{"formula": "CF2 adsorbed on bare Cu(100)", "case": "coverage 0.99 per nm², intact", "xc": "rev-vdW-DF2", "minimum C-Cu distance between adsorbate C and surface Cu [Å]": 2.00}